Calculations on a (10-11) slab of Ir (iridium) [R-3m] (d_slab = 11.7 Å) with HSE06 yield a calculated E_g of 0.0 eV. Experimentally, bulk Ir (phase not stated) has a band gap of 0 eV (metallic, no gap).

With HSE06, we obtain for a (110) surface slab of ordered Ta1.5Nb0.5Mn (~9 Å slab cut parallel to {110} of the cubic parent structure, with Co occupying the outermost Mn sites) a calculated E_g of 0.0 eV.

Calculations on a (110) film of PdAu8 (about 12 Å thick ({100} on the underlying cubic axes), with Pt for the outermost Au) with HSE06 yield a calculated E_g of 0.0 eV.

Calculations on a (1 1 0) slab of YNpSb2 [P4/mmm] (d_slab = 6.1 Å) with HSE06 yield a calculated E_g of 0.0 eV.

Calculations on TaIrZn2 [F-43m] with r2SCAN+SOC yield a calculated E_g of 0.2 eV.

With r2SCAN, we obtain for a (100) surface slab of Fe5Pt5Pd2 (thickness t ≈ 12 Å (ordered-cell indices), Co substitution at the outermost Fe sites) a calculated E_g of 0.0 eV.

Calculations on ScAgW2O8 [I-4m2] with MS0 yield a calculated E_g of 1.8 eV.

Calculations on the (100) surface of Ba2ZnBi2 [Cmc21] (9.7 Å film) with HISS yield a calculated E_g of 0.9 eV.